Calculated properties

wurtzite AlN in P63mc, O on N's site next to Zr on Al's site, charge 0, spin 1, about Cs symmetry, nucleus: Al with 4 N at 1.84 to 1.90 Å, 3.26 Å from the atom with the most spin, mean of 2 alike
functional: DD-PBE0 on HSE06 geometries
remark: the ground state is unsure; the sign means little, as η is near 1
²⁷Al quadrupolar coupling constant: -2.59 MHz